Simulation summary

At the harmonic transition-state theory on RPBE//rev-vdW-DF2 level, the reaction CF2C(O)CHC(CF3)O* → CF3C(O)CHC(CF)O* + F* on Ru(0001) shows a log10 of the forward rate constant in s⁻¹ (200 °C) of 7.1, a log10 of the forward rate constant in s⁻¹ (300 °C) of 8.1, a log10 of the forward rate constant in s⁻¹ (400 °C) of 8.8 and a log10 of the backward rate constant in s⁻¹ (300 °C, per site at unit coverages) of 5.4.
According to harmonic transition-state theory on r2SCAN+rVV10//rev-vdW-DF2, the reaction Mo(N(CH3)2)4* → Mo(CH3NCH2)(N(CH3)2)3* + H* on Mo(111) (remark: the same calculation in rev-vdW-DF2 missed its lab check on barriers) has a log10 of the forward rate constant in s⁻¹ (200 °C) of 11.1, a log10 of the forward rate constant in s⁻¹ (300 °C) of 11.4, a log10 of the forward rate constant in s⁻¹ (400 °C) of 11.5, a log10 of the backward rate constant in s⁻¹ (300 °C, per site at unit coverages) of 0.1 and a log10 of the reaction probability per collision from the gas (300 °C) of 0.0.
At the harmonic transition-state theory on rev-vdW-DF2 level, NCCN* → 2 CN* on Rh(211) (remark: this method missed its lab check on barriers) shows a log10 of the forward rate constant in s⁻¹ (200 °C) of 10.6, a log10 of the forward rate constant in s⁻¹ (300 °C) of 11.0, a log10 of the forward rate constant in s⁻¹ (400 °C) of 11.3 and a log10 of the backward rate constant in s⁻¹ (300 °C, per site at unit coverages) of -5.3.
At the harmonic transition-state theory on optB88-vdW//rev-vdW-DF2 level, the reaction C2H6* → C2H5* + H* on Ir(111) (remark: the same calculation in rev-vdW-DF2 missed its lab check on barriers) shows a log10 of the forward rate constant in s⁻¹ (200 °C) of 6.0, a log10 of the forward rate constant in s⁻¹ (300 °C) of 7.0, a log10 of the forward rate constant in s⁻¹ (400 °C) of 7.7, a log10 of the backward rate constant in s⁻¹ (300 °C, per site at unit coverages) of 6.7 and a log10 of the reaction probability per collision from the gas (300 °C) of -4.5.